DFT results

[DFT (PBEsol)] Magnéli phase V8O15, uniaxial strain ∥ [010]: +0.75%: calculated band gap = 0.0 eV
[r2SCAN meta-GGA] Zn3P2O8 (space group P-1), -0.75% uniaxial strain along [010]: hole mass (harmonic mean over directions) = 1.714 m_e, energy relative to the unstrained cell = 0.151 meV/atom, uniaxial stress, positive in tension = -0.567 GPa
[PET-OMat-S (machine-learned potential)] Cd4Sn4S2Te5Se (space group #10): bulk modulus = 48 GPa
[PET-OMat-S (machine-learned potential)] Ca6CTeCl6 (space group #123): volume = 27 Å³/atom
[TPSS] Nb2MoRu (space group #123) (remark: doubtful): mean Fermi velocity = 3.810 10⁵ m/s
[DFT (PBEsol)] ZrGaAl2 (space group #123): density of states within about 0.2 eV of the Fermi level = 0.467 states/eV per atom, mean Fermi velocity = 6.802 10⁵ m/s, shear modulus (Hill average) = 57.80 GPa, Young's modulus (Hill average) = 146.8 GPa, elastic constant C11 = 177.4 GPa, elastic constant C12 = 84.42 GPa
[TM] Sc3S4 (space group #12), (010) plane strained biaxially by -2.25%, remaining dimensions unchanged: density of states within about 0.2 eV of the Fermi level = 0.283 states/eV per atom
[HSEsol] BaSrPt2Pb6 (space group #38), fixed BaSrPt2Sn6 cell: density of states within about 0.2 eV of the Fermi level = 0.334 states/eV per atom
[LDA+U] C12H14MnN4O14 (space group #2), at p = 1.5 GPa: net magnetic moment = 0.1 μB/atom
[OFR2] GdHgGa (space group #194): net magnetic moment = 2.5 μB/atom
[DFT-LDA] Ga3Al5P7As (space group #160) (remark: doubtful: it includes the strain energy of another functional's geometry): formation energy = -0.5 eV/atom
[HSE06 hybrid DFT] Sc3CoGa3Ge2 (space group #189): volume = 17 Å³/atom